Computed values

When hexagonal AlNi6Ta (space group P6_3/mmc) is calculated with r²SCAN+rVV10, the formation energy is -0.36 eV per atom.
We ran r²SCAN+U on rhombohedral TiMnBa2O6 (space group R3m) and found that its formation energy is -2.99 eV per atom.
When rhombohedral CuNa4F5 (space group R-3m) is calculated with r²SCAN+rVV10, the formation energy is -2.63 eV per atom.
When Mg5Rh3Sb (space group Fmm2) is calculated with DFT-r2SCAN, the formation energy is -0.47 eV per atom.
When orthorhombic GeOS (space group Pmc2_1) is calculated with r²SCAN+D4, the formation energy is -1.07 eV per atom.
When TbCoGa5 (space group P4/mmm) is calculated with DFT-PBE, the formation energy is -0.46 eV per atom.
When monoclinic Ta3NaBS4 (space group Pm) (spin polarisation off) is calculated with DFT-r2SCAN, the formation energy is -1.24 eV per atom.
We ran r²SCAN+rVV10 on KAgF2 (space group I41/amd) and found that its formation energy is -2.04 eV per atom.